rMS-RPBEl gives UPt4B (P6/mmm) ((11-20)-plane biaxial strain: +0.5%) (remark: doubtful: the cells may be in different spin or electronic states, so their differences needn't come from the stated change) a density of electronic states g(E) within roughly 0.4 eV on either side of the Fermi level of 0.923 states/eV per atom, an electron spin polarization in an energy window around EF of 64.50 % and a largest atomic spin magnetic moment of 2.192 μ_B.
DFT-PBEsol gives ordered Sn1.25Si0.75Pb (P3m1) (at 2 GPa) a density of electronic states g(E) within roughly 0.4 eV on either side of the Fermi level of 0.240 states/eV per atom.
r2SCAN+SOC predicts that Ca4Cu8SiGeAs6 (I-42m) has a density of electronic states g(E) within roughly 0.4 eV on either side of the Fermi level of 0.269 states/eV per atom.
DFT-PBEsol gives AgAuTl2Te8 (P-1) a density of electronic states g(E) within roughly 0.4 eV on either side of the Fermi level of 0.524 states/eV per atom.
DFT-PBEsol predicts that Co5PtAl6 (Cmmm) has a density of electronic states g(E) within roughly 0.4 eV on either side of the Fermi level of 0.503 states/eV per atom, an electron spin polarization in an energy window around EF of 21.00 % and a largest atomic spin magnetic moment of 0.329 μ_B.
optB88-vdW predicts that VMo3S7Se (Cm) has a density of electronic states g(E) within roughly 0.4 eV on either side of the Fermi level of 0.310 states/eV per atom.
DFT-HSE06 gives Sr4MgZn3Ge4 (Imm2) a density of electronic states g(E) within roughly 0.4 eV on either side of the Fermi level of 0.147 states/eV per atom.
DFT-PBEsol gives BaMgAu2Zn (C2) a density of electronic states g(E) within roughly 0.4 eV on either side of the Fermi level of 0.469 states/eV per atom and an energy relative to the ordered I-4m2 structure of 6.096 meV per atom.
rev-vdW-DF2+U gives Nb3PtO8 (Cm) a density of electronic states g(E) within roughly 0.4 eV on either side of the Fermi level of 0.358 states/eV per atom.
rev-vdW-DF2 gives Pt3ZrTeSe7 (P3m1) (at 2 GPa) a density of electronic states g(E) within roughly 0.4 eV on either side of the Fermi level of 0.317 states/eV per atom.
DFT-r2SCAN predicts that ZrW2AlC2 (P63/mmc) (at the lattice parameters of TiW2AlC2) has a density of electronic states g(E) within roughly 0.4 eV on either side of the Fermi level of 0.391 states/eV per atom.
DFT-r2SCAN predicts that Ni12AlSi3 (P4/mmm) (uniaxial strain ε = +3% along [001]) has a density of electronic states g(E) within roughly 0.4 eV on either side of the Fermi level of 0.745 states/eV per atom, an E_strained − E_unstrained of 6.031 meV per atom and an axial stress under uniaxial loading (tensile positive) of 6.430 GPa.
DFT-PBEsol gives MgTi2O4 (Cmcm) ((001)-plane biaxial strain: -1.5%) a density of electronic states g(E) within roughly 0.4 eV on either side of the Fermi level of 0.391 states/eV per atom, an E_strained − E_unstrained of 5.989 meV per atom and a mean in-plane stress σ∥ (positive = tensile) of -6.470 GPa.
MS-PBEl gives AgBiSb2Te4 (Cmmm) a density of electronic states g(E) within roughly 0.4 eV on either side of the Fermi level of 0.440 states/eV per atom.
OFR2 predicts that BaPtSi (P213) has a density of electronic states g(E) within roughly 0.4 eV on either side of the Fermi level of 0.296 states/eV per atom.
rMS-RPBEl gives MnSnSb2O8 (Cmmm) (remark: not the ground state) a density of electronic states g(E) within roughly 0.4 eV on either side of the Fermi level of 0.158 states/eV per atom, an electron spin polarization in an energy window around EF of 86.30 % and a largest atomic spin magnetic moment of 4.387 μ_B.